First-principles data

21-µm-thick diamond-cubic carbon drift layer doped at 2×10¹⁵ cm⁻³
functional: Quantum ESPRESSO (PBE)
remark: an upper limit
base-10 logarithm of the tunnel current density at breakdown: -20 A/cm²

cubic (3C) SiC film 4 microns thick with a dopant density of 6 x 10^16 cm^-3
functional: VASP (PBE)
remark: an upper limit
base-10 logarithm of the tunnel current density at breakdown: -20 A/cm²

InP layer with thickness d = 1.3 µm and doping N = 1.5·10¹⁶ cm⁻³
functional: band-to-band tunnelling in the simulated diode, from HSE06-matched PBE bands
base-10 logarithm of the tunnel current density at breakdown: -11.4 A/cm²

20-µm-thick zinc-blende BP drift layer with a doping concentration of 4×10¹⁵ cm⁻³
functional: VASP (PBE)
remark: an upper limit
base-10 logarithm of the tunnel current density at breakdown: -20 A/cm²

(GeSi)(Si) (1.38 µm, 2e15 cm⁻³ doping)
functional: band-to-band tunnelling in the simulated diode, from HSE06-matched PBE bands
remark: an upper limit
base-10 logarithm of the tunnel current density at breakdown: -20 A/cm²

10-µm 4H-BN drift region doped at 1×10^16 cm^-3
functional: VASP (mBJ)
remark: an upper limit
base-10 logarithm of the tunnel current density at breakdown: -20 A/cm²

AlAs (0.8 µm, 5e15 cm⁻³ doping)
functional: VASP (PBE)
remark: an upper limit
base-10 logarithm of the tunnel current density at breakdown: -20 A/cm²

1.4 µm of AlSb, doped to 3e16 cm⁻³
functional: VASP (mBJ)
remark: an upper limit
base-10 logarithm of the tunnel current density at breakdown: -20 A/cm²

10 µm of 4H-GaN, doped to 2e15 cm⁻³
functional: Band-to-band tunnelling model with HSE06 gap and PBE momentum matrix elements
base-10 logarithm of the tunnel current density at breakdown: -17.8 A/cm²

AlGaAsP (1.6 µm, 1e15 cm⁻³ doping)
functional: VASP (PBE)
remark: an upper limit
base-10 logarithm of the tunnel current density at breakdown: -20 A/cm²